Within DFT (PBEsol), YScTaNbO8 (#3) (remark: doubtful: the cell and its end members may not have kept one structure) is found to have an excess enthalpy over a mechanical mixture of P2 YScNb2O8 and P2 YScTa2O8 of -0.396 meV per atom.